Computed values

At the GGA-PBEsol level, the (112̄3) Nb₄BAs₃ surface in No. 194 shows a surface energy of 2.61 J/m2.
According to r²SCAN+rVV10, the (101̄6) Ga₂HfS₄ surface in No. 156 (remark: may be polar) has a surface energy of 0.71 J/m2.